Computed values

## AuBGeS4 (I-4)
HSE06 results
calculated band-gap energy: 2.34 eV

## Al2B6N5P3 (P3m1), -1% uniaxial strain along [1-100]
SevenNet-0 (machine-learned potential) results
strain energy per atom: 0.369 meV per atom
axial stress under uniaxial loading (tensile positive): -1.471 GPa

## BaIr<sub>2</sub>B<sub>2</sub> (I4/mmm)
MS-PBEl results
near-Fermi-level density of states (DOS, window half-width ≈ 0.2 eV): 0.250 states/eV per atom

## C<sub>8</sub>H<sub>8</sub>N<sub>2</sub>O<sub>2</sub> (C2/c), at 1.5 GPa
r2SCAN+D3(BJ) results
remark: doubtful
reciprocal of the direction-averaged inverse hole effective mass: 2.945 m_0